{"formula": "ScHfNbO6", "sg": "P-31c", "xc": "SevenNet-0 (machine-learned potential)", "arithmetic mean of the Voigt and Reuss shear moduli [GPa]": 69.98, "Young's modulus (Voigt–Reuss–Hill average) [GPa]": 182.1, "elastic stiffness c11 [GPa]": 296.8, "elastic stiffness c12 [GPa]": 142.6, "elastic stiffness c13 [GPa]": 105.0, "elastic stiffness c33 [GPa]": 161.0}
{"formula": "tetragonal tantalum tetratelluride", "sg": "P4/mcc", "case": "[001] axis strained uniaxially by +0.8%", "xc": "PET-OMAD-S (machine-learned potential)", "lowest optical phonon frequency at Γ (imaginary shown as negative) [cm⁻¹]": 67.91}